First-principles data

Within DFT-r2SCAN, orthorhombic ScMgGe (space group Pnma, No. 62) is found to have a volume of 19.5 Å³/atom.